crystal & space group & theory & remark & isotropic aggregate VP [km s⁻¹] & polycrystalline transverse sound velocity [km s⁻¹] & Debye temperature derived from elastic moduli [K] \\
\hline
ordered Hf0.75Zr1.25S & Cm, #8 & PBEsol & - & 5.061 & 2.575 & 320.0 \\
Co2Al3Si & Pn-3m, #224 & r²SCAN & - & 6.976 & 3.553 & 490.9 \\
KSrMg4 & F-43m, #216 & MACE-MPA-0 (machine-learned potential) & - & 4.395 & 2.520 & 261.5 \\
Ta2NbV3Mn6 & Cmmm, #65 & PBEsol & doubtful: it relaxed to a cell whose proportions differ from the given one's by over 8% & 6.245 & 3.261 & 465.7 \\
V4MnOs5 & Amm2 & PBEsol & - & 5.692 & 2.988 & 420.6 \\
ordered Cs0.5Rb0.5I0.25Br0.75 & Cm, #8 & PBEsol & - & 2.277 & 1.210 & 113.1 \\
ordered Al0.5Ga0.5P0.25As0.25Sb0.5 & Amm2, #38 & PBEsol & - & 4.962 & 2.820 & 319.3 \\
GaAlBSb3 & C222_1, #20 & PBEsol & - & 4.701 & 2.731 & 310.1 \\
BaSrAgBi & F-43m, #216 & MACE-MPA-0 (machine-learned potential) & - & 2.582 & 1.423 & 142.9 \\
Ti3Ru3IrRh2Al3 & Imm2, #44 & HSE06 & - & 6.922 & 4.067 & 561.1 \\
ordered MgSn0.5Ge0.5P2 & I-4, #82 & PBEsol & - & 5.624 & 2.951 & 343.8 \\
TiRu7 & Fm-3m, #225 & PBEsol & - & 6.749 & 3.757 & 522.5 \\